r2SCAN on r2SCAN+rVV10 geometries gives a Cl atom (bonded to B, and to Ta of the surface; one of 2 alike) of intact adsorbed BCl3 on structurally distorted (100)-oriented cubic TaN with a bare surface (coverage 0.65 per nm²) (remark: the thin slab distorts; the surface is metastable, as it has a lower form; a bond of the surface opens) a ground-state q$_{Bader}$(Cl) of -0.67 e, a q$_{Bader}$(Cl) with the core hole (hole charge included) of -0.03 e and a Bader electron gain ΔN of the adsorbate in response to core ionization (overestimates the transferred charge) of 0.38.
r2SCAN on r2SCAN+rVV10 geometries predicts that a Cl atom (in AlCl2; bonded to Al; one of 2 alike) of the adsorbed product of the step AlCl3 → AlCl2* + Cl* on bare Ge(100), with buckled dimers (p(2×2)) (coverage 0.78 per nm²) (remark: the product may have lower forms) has a ground-state q$_{Bader}$(Cl) of -0.80 e, a q$_{Bader}$(Cl) with the core hole (hole charge included) of 0.00 e, a Bader electron gain ΔN of the adsorbate in response to core ionization (overestimates the transferred charge) of 0.37 and a range of initial-state Cl 2p3/2 core-level shifts among like atoms (max − min) of 0.31 eV.